Simulation summary

Compound  System  Method  Remark  Result
wurtzite Al0.67Sc0.33N with La on 8.33% of the cation sites  (0001) film at +1% biaxial strain, one quasi-random Al28Sc16La4N48 cell, single domain  GGA-PBEsol  not checked against measurements  stress-form piezoelectric constant (e33) 2.81 C m⁻²; stress-form piezoelectric constant (e31) -0.65 C m⁻²; stress-form piezoelectric constant (e15) -0.36 C m⁻²; e31,eff of a substrate-clamped thin film -2.56 C m⁻²
scandium-doped Hf0.5Zr0.5O2 in the polar Pca2_1 phase, Sc on 6.25% of cation sites with compensating V_O on 1.56% of O sites  (111)-oriented film, ε = +2% (biaxial), one Hf15Zr15Sc2O63 special quasirandom structure, monodomain, x1 along the long cell axis, x3 along P referenced to fluorite  DFT-LDA  not checked against measurements  stress-form piezoelectric constant (e33) -1.20 C m⁻²; stress-form piezoelectric constant (e31) -1.47 C m⁻²; stress-form piezoelectric constant (e32) -1.53 C m⁻²; stress-form piezoelectric constant (e15) -0.19 C m⁻²; stress-form piezoelectric constant (e24) 0.83 C m⁻²
Li-Ta co-doped wurtzite AlN with 12.5% Li and 12.5% Ta on the cation sites  fully relaxed, single Al36Li6Ta6N48 SQS, single domain  HSE  not checked against measurements  stress-form piezoelectric constant (e33) 1.90 C m⁻²; stress-form piezoelectric constant (e31) -0.66 C m⁻²; stress-form piezoelectric constant (e15) -0.20 C m⁻²; e31,eff of a substrate-clamped thin film -1.74 C m⁻²
wurtzite Al0.75Sc0.25N alloyed with Y at 8.33% of the cation sites  fully relaxed, single Al32Sc12Y4N48 SQS, single domain  DFT-LDA  not checked against measurements  stress-form piezoelectric constant (e33) 2.65 C m⁻²; stress-form piezoelectric constant (e31) -0.80 C m⁻²; stress-form piezoelectric constant (e15) -0.33 C m⁻²; e31,eff of a substrate-clamped thin film -2.52 C m⁻²
cadmium-doped ZrO2 in the polar Pca2_1 phase, Cd on 9.38% of cation sites with compensating V_O on 4.69% of O sites  unstressed, one Zr29Cd3O61 special quasi-random structure, single-domain, long axis labelled 1, positive 3 along the polarization relative to the fluorite parent phase  GGA-PBEsol  not checked against measurements; the polar phase is strongly distorted  stress-form piezoelectric constant (e33) 0.63 C m⁻²; stress-form piezoelectric constant (e31) 1.35 C m⁻²; stress-form piezoelectric constant (e32) -0.76 C m⁻²; stress-form piezoelectric constant (e15) 0.42 C m⁻²; stress-form piezoelectric constant (e24) 0.78 C m⁻²
wurtzite Ga0.75Sc0.25N alloyed with In at 12.5% of the cation sites  fully relaxed, single Ga30Sc12In6N48 SQS, single domain  HSE  not checked against measurements  stress-form piezoelectric constant (e33) 1.44 C m⁻²; stress-form piezoelectric constant (e31) -0.50 C m⁻²; stress-form piezoelectric constant (e15) -0.27 C m⁻²; e31,eff of a substrate-clamped thin film -1.15 C m⁻²
Be,O-codoped wurtzite Al0.67Sc0.33N with 4.17% of the cation sites occupied by Be and 4.17% of the anion sites by O  fully relaxed, single Al30Sc16Be2N46O2 SQS, single domain  HSE  not checked against measurements  stress-form piezoelectric constant (e33) 2.60 C m⁻²; stress-form piezoelectric constant (e31) -0.66 C m⁻²; stress-form piezoelectric constant (e15) -0.22 C m⁻²; e31,eff of a substrate-clamped thin film -2.29 C m⁻²
w-Al0.67Sc0.33N with 6.25% Ge and 2.08% compensating vacancies on the cation sublattice  fully relaxed, single Al28Sc16Ge3N48 SQS, single domain  GGA-PBEsol  not checked against measurements  stress-form piezoelectric constant (e33) 2.69 C m⁻²; stress-form piezoelectric constant (e31) -0.58 C m⁻²; stress-form piezoelectric constant (e15) -0.25 C m⁻²; e31,eff of a substrate-clamped thin film -2.38 C m⁻²
polar orthorhombic (Pca21) HfO2 with Ce on 6.25% of the cation sites  (001) film at +1% biaxial strain, one quasi-random Hf30Ce2O64 cell, single domain, axis 1 the long one and 3 along the polarization as counted from fluorite  GGA-PBEsol  not checked against measurements  stress-form piezoelectric constant (e33) -1.71 C m⁻²; stress-form piezoelectric constant (e31) -2.02 C m⁻²; stress-form piezoelectric constant (e32) -1.52 C m⁻²; stress-form piezoelectric constant (e15) -0.34 C m⁻²; stress-form piezoelectric constant (e24) 0.59 C m⁻²
polar Pca2₁ Hf0.5Zr0.5O2 with cation-site Gd and anion-site F fractions of 6.25% and 3.12% respectively  unstressed, one Hf15Zr15Gd2O62F2 special quasi-random structure, single-domain, long axis labelled 1, positive 3 along the polarization relative to the fluorite parent phase  r²SCAN  not checked against measurements  stress-form piezoelectric constant (e33) -1.36 C m⁻²; stress-form piezoelectric constant (e31) -1.80 C m⁻²; stress-form piezoelectric constant (e32) -1.62 C m⁻²; stress-form piezoelectric constant (e15) -0.30 C m⁻²; stress-form piezoelectric constant (e24) 0.68 C m⁻²
wurtzite-type Zn0.67Mg0.33O containing 8.33 at.% substitutional selenium on an anion basis  fully relaxed, single Zn32Mg16O44Se4 SQS, single domain  GGA-PBEsol  not checked against measurements  stress-form piezoelectric constant (e33) 1.34 C m⁻²; stress-form piezoelectric constant (e31) -0.56 C m⁻²; stress-form piezoelectric constant (e15) -0.44 C m⁻²; e31,eff of a substrate-clamped thin film -1.24 C m⁻²
wurtzite GaN with In on 8.33% of the cation sites  (0001) film at -2% biaxial strain, one quasi-random Ga44In4N48 cell, single domain  GGA-PBEsol  not checked against measurements  stress-form piezoelectric constant (e33) 0.58 C m⁻²; stress-form piezoelectric constant (e31) -0.64 C m⁻²; stress-form piezoelectric constant (e15) -0.41 C m⁻²; e31,eff of a substrate-clamped thin film -0.79 C m⁻²
ZrO2:Ti (Pca2₁, Ti on 25% of cation sites)  unstressed, one Zr24Ti8O64 special quasi-random structure, single-domain, long axis labelled 1, positive 3 along the polarization relative to the fluorite parent phase  r²SCAN+rVV10  not checked against measurements; functionals disagree widely  stress-form piezoelectric constant (e33) -4.01 C m⁻²
wurtzite GaN alloyed with In at 50% of the cation sites  fully relaxed, single Ga24In24N48 SQS, single domain  HSE  not checked against measurements  stress-form piezoelectric constant (e33) 1.01 C m⁻²; stress-form piezoelectric constant (e31) -0.49 C m⁻²; stress-form piezoelectric constant (e15) -0.34 C m⁻²; e31,eff of a substrate-clamped thin film -0.81 C m⁻²
wurtzite GaN alloyed with Sc at 8.33% of the cation sites  (0001) film, -3% biaxial strain, one Ga44Sc4N48 SQS, single-domain  r²SCAN  not checked against measurements  stress-form piezoelectric constant (e33) 0.45 C m⁻²; stress-form piezoelectric constant (e31) -0.67 C m⁻²; stress-form piezoelectric constant (e15) -0.45 C m⁻²; e31,eff of a substrate-clamped thin film -0.80 C m⁻²
wurtzite Al0.67Sc0.33N with Mg on 2.08% of the cation sites and O on 2.08% of the anion sites  stress-free, one quasi-random Al31Sc16MgN47O cell, single domain  DFT-LDA  not checked against measurements  stress-form piezoelectric constant (e33) 3.02 C m⁻²; stress-form piezoelectric constant (e31) -0.85 C m⁻²; stress-form piezoelectric constant (e15) -0.25 C m⁻²; e31,eff of a substrate-clamped thin film -3.29 C m⁻²